Computed values

* (0001)-oriented β-Si<sub>3</sub>N<sub>4</sub> covered by NH<sub>2</sub> and NH species at respective areal densities of 6.0 and 6.0 per nm², etch step (*N)2(*NH)SiCl + Cl2(g) → (*N)(*NH)SiCl2 + *NCl (Cl2 breaking the Si-N back bond (to *N)), 1.50 nm² cell: transition-state theory on HSE06-D3(BJ)//r2SCAN+rVV10 (remark: r2SCAN+rVV10 missed its lab check on barriers; a lower path may exist) base-10 logarithm of the reaction rate in s⁻¹ per unoccupied site, starting from the gaseous reactant at 1 Torr and 25 °C -50.8, base-10 logarithm of the reaction rate in s⁻¹ per unoccupied site, starting from the gaseous reactant at 1 Torr and 250 °C -28.4, base-10 logarithm of the reaction rate in s⁻¹ per unoccupied site, starting from the gaseous reactant at 1 Torr and 600 °C -16.2, base-10 logarithm of the first-order rate constant in s⁻¹ for reaction of the adsorbed reactant at 25 °C -49.0, base-10 logarithm of the first-order rate constant in s⁻¹ for reaction of the adsorbed reactant at 250 °C -22.8, base-10 logarithm of the first-order rate constant in s⁻¹ for reaction of the adsorbed reactant at 600 °C -8.8
* otherwise H-covered Si(001)-2×1, reaction SiF4(g) → SiF3* + F* (dissociative adsorption) at neighbouring atoms of two dimers in one row (bare Si and bare Si), 2.36 nm² cell: transition-state theory on ωB97M-V//r2SCAN+rVV10 (remark: r2SCAN+rVV10 missed its lab check on barriers) log₁₀ of the rate of crossing the barrier from the gas, per free site, in s⁻¹, at p = 1 Torr and T = 400 °C 2.2, log₁₀ of the rate of crossing the barrier from the gas, per free site, in s⁻¹, at p = 1 Torr and T = 600 °C 2.3, log₁₀ of the rate of crossing the barrier from the gas, per free site, in s⁻¹, at p = 1 Torr and T = 800 °C 2.4, log₁₀ of the rate of crossing the barrier from the gas, per free site, in s⁻¹, at p = 1 Torr and T = 1000 °C 2.5, log₁₀ of the first-order rate constant for reaction from the adsorbed state, in s⁻¹, at 400 °C 10.4, log₁₀ of the first-order rate constant for reaction from the adsorbed state, in s⁻¹, at 600 °C 10.7
* InP(001)-(2×2), H-covered, reaction SiH4(g) + H* → SiH3* + H2(g) (exchange with a surface group; the molecule's H atom bonds to the surface group's H atom, and the rest of the molecule stays on the surface) at a surface P atom, one H on each dimer, 1.39 nm² cell: transition-state theory on rev-vdW-DF2//r2SCAN+rVV10 (remark: not checked against measurements) log₁₀ of the rate of crossing the barrier from the gas, per free site, in s⁻¹, at p = 1 Torr and T = 400 °C -4.2, log₁₀ of the rate of crossing the barrier from the gas, per free site, in s⁻¹, at p = 1 Torr and T = 550 °C -2.7, log₁₀ of the rate of crossing the barrier from the gas, per free site, in s⁻¹, at p = 1 Torr and T = 700 °C -1.6, log₁₀ of the first-order rate constant for reaction from the adsorbed state, in s⁻¹, at 400 °C 2.9, log₁₀ of the first-order rate constant for reaction from the adsorbed state, in s⁻¹, at 550 °C 4.6
* hydroxylated (101) face of α-cristobalite (SiO<sub>2</sub>) bearing 4.9 Q³ silanols per nm², etch step (*NH)SiF(CH3)2 + H2O(g) → *NH2 + SiF(CH3)2(OH)(g) (H2O breaking the last Si-N back bond), 1.63 nm² cell: transition-state theory on rev-vdW-DF2//r2SCAN+rVV10 (remark: r2SCAN+rVV10 missed its lab check on barriers) base-10 logarithm of the reaction rate in s⁻¹ per unoccupied site, starting from the gaseous reactant at 1 Torr and 25 °C -6.9, base-10 logarithm of the reaction rate in s⁻¹ per unoccupied site, starting from the gaseous reactant at 1 Torr and 250 °C -3.0, base-10 logarithm of the reaction rate in s⁻¹ per unoccupied site, starting from the gaseous reactant at 1 Torr and 600 °C -0.7, base-10 logarithm of the first-order rate constant in s⁻¹ for reaction of the adsorbed reactant at 25 °C -3.8, base-10 logarithm of the first-order rate constant in s⁻¹ for reaction of the adsorbed reactant at 250 °C 3.3, base-10 logarithm of the first-order rate constant in s⁻¹ for reaction of the adsorbed reactant at 600 °C 7.1
* clean Ge(001)-2x1 with its in-plane lattice constant changed by −1.5%, reaction SiH3CH3(g) → SiH2CH3* + H* (dissociative adsorption) at the two atoms of one dimer (bare Ge and bare Ge), 2.48 nm² cell: transition-state theory on HSE06-D3(BJ)//r2SCAN+rVV10 (remark: r2SCAN+rVV10 missed its lab check on barriers) log₁₀ of the rate of crossing the barrier from the gas, per free site, in s⁻¹, at p = 1 Torr and T = 300 °C 0.6, log₁₀ of the rate of crossing the barrier from the gas, per free site, in s⁻¹, at p = 1 Torr and T = 400 °C 0.8, log₁₀ of the rate of crossing the barrier from the gas, per free site, in s⁻¹, at p = 1 Torr and T = 500 °C 1.0, log₁₀ of the first-order rate constant for reaction from the adsorbed state, in s⁻¹, at 300 °C 6.0, log₁₀ of the first-order rate constant for reaction from the adsorbed state, in s⁻¹, at 400 °C 6.9, log₁₀ of the first-order rate constant for reaction from the adsorbed state, in s⁻¹, at 500 °C 7.6
* hydroxylated α-Al<sub>2</sub>O<sub>3</sub>(0001) surface with 15.3 nm⁻² of bridging OH, reaction O-H* + SiH3Cl → O-SiH3* + HCl (first ligand exchange), 1.37 nm² cell: transition-state theory on RPBE//r2SCAN+rVV10 (remark: r2SCAN+rVV10 missed its lab check on barriers) base-10 logarithm of the forward reaction rate (s⁻¹ per vacant site) for the gaseous reactant at 1 Torr and 100 °C -14.3, base-10 logarithm of the forward reaction rate (s⁻¹ per vacant site) for the gaseous reactant at 1 Torr and 200 °C -11.0, base-10 logarithm of the forward reaction rate (s⁻¹ per vacant site) for the gaseous reactant at 1 Torr and 300 °C -8.9, base-10 logarithm of the forward reaction rate (s⁻¹ per vacant site) for the gaseous reactant at 1 Torr and 400 °C -7.3
* clean InN(10-10), reaction N2H4(g) → NH2* + NH2* (dissociative adsorption; NH2 goes to the N atom and NH2 to the In atom) at two top atoms that face each other across a trough (bare In and bare N), 1.61 nm² cell: transition-state theory on r2SCAN+rVV10 (remark: this method missed its lab check on barriers; a barrierless path may exist) log₁₀ of the rate of crossing the barrier from the gas, per free site, in s⁻¹, at p = 1 Torr and T = 550 °C 1.7, log₁₀ of the rate of crossing the barrier from the gas, per free site, in s⁻¹, at p = 1 Torr and T = 700 °C 1.9, log₁₀ of the first-order rate constant for reaction from the adsorbed state, in s⁻¹, at 400 °C -0.2, log₁₀ of the first-order rate constant for reaction from the adsorbed state, in s⁻¹, at 550 °C 2.5, log₁₀ of the first-order rate constant for reaction from the adsorbed state, in s⁻¹, at 700 °C 4.4
* (2×1) phase of H-covered Ge(001), reaction Ga(CH3)3(g) + H* → Ga(CH3)2* + CH4(g) (exchange with a surface group; the two bonds swap partners) at a surface Sn atom next to Ge, 2.56 nm² cell: transition-state theory on ωB97M-V//r2SCAN+rVV10 (remark: not checked against measurements) log₁₀ of the rate of crossing the barrier from the gas, per free site, in s⁻¹, at p = 1 Torr and T = 300 °C -5.0, log₁₀ of the rate of crossing the barrier from the gas, per free site, in s⁻¹, at p = 1 Torr and T = 400 °C -4.2, log₁₀ of the rate of crossing the barrier from the gas, per free site, in s⁻¹, at p = 1 Torr and T = 500 °C -3.6, log₁₀ of the first-order rate constant for reaction from the adsorbed state, in s⁻¹, at 300 °C 2.9, log₁₀ of the first-order rate constant for reaction from the adsorbed state, in s⁻¹, at 400 °C 4.3, log₁₀ of the first-order rate constant for reaction from the adsorbed state, in s⁻¹, at 500 °C 5.4
* H/4H-SiC(0001) at a coverage of one H on every surface Si site, etch step (*C)3Si• + CH3F(g) → (*C)3SiF + CH3(g) (the dangling bond taking F from CH3F), 0.98 nm² cell: transition-state theory on RPBE//r2SCAN+rVV10 (remark: r2SCAN+rVV10 missed its lab check on barriers; a barrierless path may exist; on the hexagonally stacked one of this polytype's two terraces; semilocal DFT tends to lower or remove radicals' barriers) base-10 logarithm of the reaction rate in s⁻¹ per unoccupied site, starting from the gaseous reactant at 1 Torr and 25 °C -8.2, base-10 logarithm of the reaction rate in s⁻¹ per unoccupied site, starting from the gaseous reactant at 1 Torr and 250 °C -3.0, base-10 logarithm of the reaction rate in s⁻¹ per unoccupied site, starting from the gaseous reactant at 1 Torr and 600 °C 0.0
* clean GaAs(001)-β2(2×4), reaction H2O(g) → OH* + H* (dissociative adsorption; OH goes to the Ga atom and H to the As atom) at a threefold atom at the trench's edge and the dimer atom that it bears (bare Ga and bare As), 2.55 nm² cell: transition-state theory on HSE06-D3(BJ)//r2SCAN+rVV10 (remark: r2SCAN+rVV10 missed its lab check on barriers) log₁₀ of the rate of crossing the barrier from the gas, per free site, in s⁻¹, at p = 1 Torr and T = 400 °C -0.8, log₁₀ of the rate of crossing the barrier from the gas, per free site, in s⁻¹, at p = 1 Torr and T = 550 °C -0.2, log₁₀ of the rate of crossing the barrier from the gas, per free site, in s⁻¹, at p = 1 Torr and T = 700 °C 0.3, log₁₀ of the first-order rate constant for reaction from the adsorbed state, in s⁻¹, at 400 °C 3.8, log₁₀ of the first-order rate constant for reaction from the adsorbed state, in s⁻¹, at 550 °C 5.5, log₁₀ of the first-order rate constant for reaction from the adsorbed state, in s⁻¹, at 700 °C 6.6
* (111) facet of CaF<sub>2</sub>, ligand transfer F* + TiCl4 → Cl* + TiFCl3, which hands Cl to a top Ca atom (originally bonded to 7 F), 1.52 nm² cell: transition-state theory on HSE06-D3(BJ)//r2SCAN+rVV10 (remark: r2SCAN+rVV10 missed its lab check on barriers; a higher saddle may lie on the way; the products lie above the transition state) log10 of the rate per vacant site in s⁻¹ for barrier crossing from the gas phase, 1 Torr and 350 °C 4.4, log10 of the first-order rate constant in s⁻¹ for reaction of the adsorbed reactant at 150 °C 3.9, log10 of the first-order rate constant in s⁻¹ for reaction of the adsorbed reactant at 250 °C 5.4, log10 of the first-order rate constant in s⁻¹ for reaction of the adsorbed reactant at 350 °C 6.4
* OH/H-terminated Si<sub>0.5</sub>Ge<sub>0.5</sub>(100) (OH on Si and H on Ge in each dimer, alternating sides of the row), etch step (*Ge)2(*GeH)Si(OH) + H2O(g) → (*Ge)2Si(OH)2 + *GeH2 (H2O breaking the Si-Ge dimer bond), at the Si that starts bonded to O at 1.66, Ge at 2.39, Ge at 2.39 and Ge at 2.46 Å, whose 2.46 Å bond breaks, 1.22 nm² cell: transition-state theory on HSE06-D3(BJ)//r2SCAN+rVV10 (remark: r2SCAN+rVV10 missed its lab check on barriers; one random arrangement of the alloy) base-10 logarithm of the reaction rate in s⁻¹ per unoccupied site, starting from the gaseous reactant at 1 Torr and 25 °C -11.9, base-10 logarithm of the reaction rate in s⁻¹ per unoccupied site, starting from the gaseous reactant at 1 Torr and 250 °C -5.9, base-10 logarithm of the reaction rate in s⁻¹ per unoccupied site, starting from the gaseous reactant at 1 Torr and 600 °C -2.6, base-10 logarithm of the first-order rate constant in s⁻¹ for reaction of the adsorbed reactant at 25 °C -9.5, base-10 logarithm of the first-order rate constant in s⁻¹ for reaction of the adsorbed reactant at 250 °C 0.0, base-10 logarithm of the first-order rate constant in s⁻¹ for reaction of the adsorbed reactant at 600 °C 5.0
* β-phase ZrF<sub>4</sub>(100), ligand transfer F* + GaCl3 → Cl* + GaFCl2, which hands Cl to a top Zr atom (originally bonded to 6 F), 1.54 nm² cell: transition-state theory on RPBE//r2SCAN+rVV10 (remark: r2SCAN+rVV10 missed its lab check on barriers; a higher saddle may lie on the way; the products lie above the transition state) log10 of the rate per vacant site in s⁻¹ for barrier crossing from the gas phase, 1 Torr and 150 °C -9.1, log10 of the rate per vacant site in s⁻¹ for barrier crossing from the gas phase, 1 Torr and 250 °C -7.4, log10 of the rate per vacant site in s⁻¹ for barrier crossing from the gas phase, 1 Torr and 350 °C -6.2